a dielectric-dependent hybrid + SOC predicts that the PbTiO3/LaAl0.5Ga0.5O3 heterojunction on K0.5Ag0.5Ta0.75Sb0.25O3(001) (remark: this method failed a lab check: barrier for electrons) has a conduction band offset ΔE_c (positive if lower in PbTiO3) of 1.97 eV. Experimentally, the interface of Si with Ge has a conduction band offset of 0.05 eV (in size, (001) face, Ge deposited by CVD on (001) Si, probably not pseudomorphic, reverse-bias capacitance) and a valence band offset of 0.83 eV (in size, film, Ge pseudomorphically strained on Si, X-ray photoelectron spectroscopy). HSE06 + SOC predicts that the Ge/Si heterojunction on Si0.25Ge0.75(001) has a conduction band offset ΔE_c (positive if lower in Ge) of -0.727 eV, a valence band offset ΔE_v (positive if lower in Si) of 0.651 eV, a calculated band gap E_g of Ge of 0.704 eV and a calculated band gap E_g of Si of 0.627 eV. HSE06 + SOC predicts that the GaAs0.875P0.125/AlAs0.5P0.5 heterojunction on AlAs0.6875P0.3125(001) has a conduction band offset ΔE_c (positive if lower in GaAs0.875P0.125) of -0.255 eV, a valence band offset ΔE_v (positive if lower in AlAs0.5P0.5) of 0.774 eV, a calculated band gap E_g of GaAs0.875P0.125 of 1.49 eV and a calculated band gap E_g of AlAs0.5P0.5 of 2.01 eV. In the lab, the interface of GaN with Al0.25Ga0.75N shows a conduction band offset of 0.36 eV (in size). HSE06 + SOC predicts that the Al0.25Ga0.75N/GaN heterojunction on GaN(0001) has a conduction band offset ΔE_c (positive if lower in Al0.25Ga0.75N) of -0.276 eV, a calculated band gap E_g of Al0.25Ga0.75N of 3.68 eV and a calculated band gap E_g of GaN of 3.22 eV. HSE06 + SOC predicts that MgS0.5Se0.25Te0.25/InP on InP(110) (remark: this method failed a lab check: barrier for electrons) has a conduction band offset ΔE_c (positive if lower in MgS0.5Se0.25Te0.25) of -0.865 eV. HSE06 + SOC gives the In0.8125Ga0.1875As/In0.75Al0.25As0.75Sb0.25 heterojunction on InAs(001) a conduction band offset ΔE_c (positive if lower in In0.8125Ga0.1875As) of 0.353 eV, a valence band offset ΔE_v (positive if lower in In0.75Al0.25As0.75Sb0.25) of -0.0618 eV, a calculated band gap E_g of In0.8125Ga0.1875As of 0.262 eV and a calculated band gap E_g of In0.75Al0.25As0.75Sb0.25 of 0.554 eV. HSE06 + SOC predicts that In0.1875Al0.25Ga0.5625As/GaAs0.8125P0.1875 on GaAs(001) has a conduction band offset ΔE_c (positive if lower in In0.1875Al0.25Ga0.5625As) of 0.0359 eV, a valence band offset ΔE_v (positive if lower in GaAs0.8125P0.1875) of -0.00576 eV, a calculated band gap E_g of In0.1875Al0.25Ga0.5625As of 1.43 eV and a calculated band gap E_g of GaAs0.8125P0.1875 of 1.46 eV. a dielectric-dependent hybrid + SOC gives β-Al0.75In0.25GaO3/β-AlIn0.5Ga0.5O3 on β-AlIn0.5Ga0.5O3(010) a conduction band offset ΔE_c (positive if lower in β-Al0.75In0.25GaO3) of -0.440 eV, a calculated band gap E_g of β-Al0.75In0.25GaO3 of 5.47 eV and a calculated band gap E_g of β-AlIn0.5Ga0.5O3 of 5.14 eV. a dielectric-dependent hybrid + SOC predicts that β-Al0.25Ga1.75O3/β-Al0.5In0.25Ga1.25O3 on β-Al0.5In0.25Ga1.25O3(−201) has a conduction band offset ΔE_c (positive if lower in β-Al0.25Ga1.75O3) of 0.123 eV, a calculated band gap E_g of β-Al0.25Ga1.75O3 of 5.14 eV and a calculated band gap E_g of β-Al0.5In0.25Ga1.25O3 of 5.13 eV. HSE06 + SOC predicts that the Zn0.0625Cd0.9375Se/Hg0.1875Cd0.125Mg0.6875Se heterojunction on Zn0.375Cd0.625Se(001) has a conduction band offset ΔE_c (positive if lower in Zn0.0625Cd0.9375Se) of 0.458 eV, a valence band offset ΔE_v (positive if lower in Hg0.1875Cd0.125Mg0.6875Se) of 0.431 eV, a calculated band gap E_g of Zn0.0625Cd0.9375Se of 1.38 eV and a calculated band gap E_g of Hg0.1875Cd0.125Mg0.6875Se of 2.26 eV. HSE06 + SOC predicts that the AlAs0.25Sb0.75/AlAs0.75Sb0.25 heterojunction on AlAs0.5Sb0.5(001) has a conduction band offset ΔE_c (positive if lower in AlAs0.25Sb0.75) of -0.240 eV, a valence band offset ΔE_v (positive if lower in AlAs0.75Sb0.25) of 0.386 eV, a calculated band gap E_g of AlAs0.25Sb0.75 of 1.31 eV and a calculated band gap E_g of AlAs0.75Sb0.25 of 1.46 eV. HSE06 + SOC gives the MgSe0.3125Te0.6875/MgSe heterojunction on GaSb(001) a conduction band offset ΔE_c (positive if lower in MgSe0.3125Te0.6875) of -0.319 eV, a valence band offset ΔE_v (positive if lower in MgSe) of 0.965 eV, a calculated band gap E_g of MgSe0.3125Te0.6875 of 2.72 eV and a calculated band gap E_g of MgSe of 3.36 eV. HSE06 + SOC predicts that the In0.625Ga0.375P/AlP0.375Sb0.625 heterojunction on InP(001) has a conduction band offset ΔE_c (positive if lower in In0.625Ga0.375P) of 0.377 eV, a valence band offset ΔE_v (positive if lower in AlP0.375Sb0.625) of -0.328 eV, a calculated band gap E_g of In0.625Ga0.375P of 1.33 eV and a calculated band gap E_g of AlP0.375Sb0.625 of 1.38 eV. HSE06 + SOC gives the In0.1875Ga0.8125As0.3125Sb0.6875/InAs heterojunction on InAs(001) a conduction band offset ΔE_c (positive if lower in In0.1875Ga0.8125As0.3125Sb0.6875) of -0.538 eV, a valence band offset ΔE_v (positive if lower in InAs) of 0.498 eV, a calculated band gap E_g of In0.1875Ga0.8125As0.3125Sb0.6875 of 0.340 eV and a calculated band gap E_g of InAs of 0.300 eV. HSE06 + SOC gives Si0.96875Ge0.03125/Si0.96875Sn0.03125 on Si(001) a conduction band offset ΔE_c (positive if lower in Si0.96875Ge0.03125) of -0.0188 eV, a valence band offset ΔE_v (positive if lower in Si0.96875Sn0.03125) of -0.108 eV, a calculated band gap E_g of Si0.96875Ge0.03125 of 1.10 eV and a calculated band gap E_g of Si0.96875Sn0.03125 of 0.971 eV. a dielectric-dependent hybrid + SOC predicts that β-Al0.75Ga1.25O3/β-Ga2O3 on β-Al1.25In0.5Ga0.25O3(010) has a conduction band offset ΔE_c (positive if lower in β-Al0.75Ga1.25O3) of -0.736 eV, a calculated band gap E_g of β-Al0.75Ga1.25O3 of 5.71 eV and a calculated band gap E_g of β-Ga2O3 of 5.00 eV. HSE06 + SOC predicts that the ZnSe/ZnS heterojunction on Zn0.4375Mg0.5625S(110) has a conduction band offset ΔE_c (positive if lower in ZnSe) of -0.0546 eV, a valence band offset ΔE_v (positive if lower in ZnS) of 0.736 eV, a calculated band gap E_g of ZnSe of 2.33 eV and a calculated band gap E_g of ZnS of 3.01 eV. HSE06 + SOC predicts that the In0.5625Ga0.4375As0.0625P0.75Sb0.1875/In0.9375Al0.0625As heterojunction on InP(001) has a conduction band offset ΔE_c (positive if lower in In0.5625Ga0.4375As0.0625P0.75Sb0.1875) of -0.435 eV, a valence band offset ΔE_v (positive if lower in In0.9375Al0.0625As) of -0.116 eV, a calculated band gap E_g of In0.5625Ga0.4375As0.0625P0.75Sb0.1875 of 1.02 eV and a calculated band gap E_g of In0.9375Al0.0625As of 0.465 eV. HSE06 + SOC predicts that the In0.125Ga0.875As0.25Sb0.75/In0.0625Ga0.9375Sb heterojunction on Al0.8125Ga0.1875Sb(001) has a conduction band offset ΔE_c (positive if lower in In0.125Ga0.875As0.25Sb0.75) of 0.264 eV, a valence band offset ΔE_v (positive if lower in In0.0625Ga0.9375Sb) of -0.0350 eV, a calculated band gap E_g of In0.125Ga0.875As0.25Sb0.75 of 0.213 eV and a calculated band gap E_g of In0.0625Ga0.9375Sb of 0.442 eV. HSE06 + SOC gives the In0.1875Al0.8125As/Al0.6875Ga0.3125As heterojunction on In0.1875Al0.8125As(001) a conduction band offset ΔE_c (positive if lower in In0.1875Al0.8125As) of -0.00822 eV, a valence band offset ΔE_v (positive if lower in Al0.6875Ga0.3125As) of -0.128 eV, a calculated band gap E_g of In0.1875Al0.8125As of 1.97 eV and a calculated band gap E_g of Al0.6875Ga0.3125As of 1.83 eV. HSE06 + SOC gives the Si0.65625Ge0.34375/Si0.15625Ge0.84375 heterojunction on Si0.28125Ge0.71875(001) a conduction band offset ΔE_c (positive if lower in Si0.65625Ge0.34375) of 0.465 eV, a valence band offset ΔE_v (positive if lower in Si0.15625Ge0.84375) of -0.343 eV, a calculated band gap E_g of Si0.65625Ge0.34375 of 0.776 eV and a calculated band gap E_g of Si0.15625Ge0.84375 of 0.898 eV. a dielectric-dependent hybrid + SOC predicts that the KTaO3/BaTiO3 heterojunction on SrZr0.75Hf0.25O3(001) (remark: this method failed a lab check: barrier for electrons) has a conduction band offset ΔE_c (positive if lower in KTaO3) of -0.279 eV. HSE06 + SOC predicts that the In0.25Al0.625Ga0.125Sb/In0.625Ga0.375As0.5625Sb0.4375 heterojunction on In0.625Ga0.375As0.5625Sb0.4375(001) has a conduction band offset ΔE_c (positive if lower in In0.25Al0.625Ga0.125Sb) of -1.11 eV, a valence band offset ΔE_v (positive if lower in In0.625Ga0.375As0.5625Sb0.4375) of 0.0849 eV, a calculated band gap E_g of In0.25Al0.625Ga0.125Sb of 1.23 eV and a calculated band gap E_g of In0.625Ga0.375As0.5625Sb0.4375 of 0.206 eV. HSE06 + SOC predicts that ZnO/Mg0.25Cd0.25Zn0.5O on ZnO(0001) has a conduction band offset ΔE_c (positive if lower in ZnO) of -0.266 eV, a calculated band gap E_g of ZnO of 2.47 eV and a calculated band gap E_g of Mg0.25Cd0.25Zn0.5O of 2.38 eV. a dielectric-dependent hybrid + SOC gives β-In0.25Ga1.75O3/β-Al0.5In0.5GaO3 on β-Al1.5In0.5O3(010) a conduction band offset ΔE_c (positive if lower in β-In0.25Ga1.75O3) of 0.0996 eV, a calculated band gap E_g of β-In0.25Ga1.75O3 of 4.84 eV and a calculated band gap E_g of β-Al0.5In0.5GaO3 of 4.70 eV. HSE06 + SOC predicts that Al0.8125Ga0.1875As/In0.5625Ga0.4375P on GaAs(001) has a conduction band offset ΔE_c (positive if lower in Al0.8125Ga0.1875As) of -0.117 eV, a valence band offset ΔE_v (positive if lower in In0.5625Ga0.4375P) of -0.0155 eV, a calculated band gap E_g of Al0.8125Ga0.1875As of 1.97 eV and a calculated band gap E_g of In0.5625Ga0.4375P of 1.84 eV. HSE06 + SOC predicts that MgS/Zn0.375Cd0.625S on GaAs(110) has a conduction band offset ΔE_c (positive if lower in MgS) of -1.12 eV, a valence band offset ΔE_v (positive if lower in Zn0.375Cd0.625S) of -0.968 eV, a calculated band gap E_g of MgS of 4.53 eV and a calculated band gap E_g of Zn0.375Cd0.625S of 2.44 eV. HSE06 + SOC predicts that the ZnO/Mg0.375Zn0.625O heterojunction on ZnO(0001) has a conduction band offset ΔE_c (positive if lower in ZnO) of 0.509 eV, a calculated band gap E_g of ZnO of 2.47 eV and a calculated band gap E_g of Mg0.375Zn0.625O of 3.34 eV. HSE06 + SOC gives the GaSb/Al0.5Ga0.5Sb heterojunction on In0.1875Ga0.8125Sb(001) a conduction band offset ΔE_c (positive if lower in GaSb) of 0.458 eV, a valence band offset ΔE_v (positive if lower in Al0.5Ga0.5Sb) of 0.255 eV, a calculated band gap E_g of GaSb of 0.417 eV and a calculated band gap E_g of Al0.5Ga0.5Sb of 1.13 eV. a dielectric-dependent hybrid + SOC predicts that β-Ga2O3/β-AlIn0.5Ga0.5O3 on β-Al0.25Ga1.75O3(010) has a conduction band offset ΔE_c (positive if lower in β-Ga2O3) of 0.0223 eV, a calculated band gap E_g of β-Ga2O3 of 5.11 eV and a calculated band gap E_g of β-AlIn0.5Ga0.5O3 of 5.16 eV. HSE06 + SOC gives the Hg0.25Zn0.75S/ZnS0.875Se0.125 heterojunction on ZnS0.9375Se0.0625(001) a conduction band offset ΔE_c (positive if lower in Hg0.25Zn0.75S) of 0.754 eV, a valence band offset ΔE_v (positive if lower in ZnS0.875Se0.125) of 0.119 eV, a calculated band gap E_g of Hg0.25Zn0.75S of 2.30 eV and a calculated band gap E_g of ZnS0.875Se0.125 of 3.18 eV. a dielectric-dependent hybrid + SOC predicts that the β-Al0.25Ga1.75O3/β-Ga2O3 heterojunction on β-Al0.5In0.25Ga1.25O3(010) has a conduction band offset ΔE_c (positive if lower in β-Al0.25Ga1.75O3) of -0.225 eV, a calculated band gap E_g of β-Al0.25Ga1.75O3 of 5.19 eV and a calculated band gap E_g of β-Ga2O3 of 4.99 eV.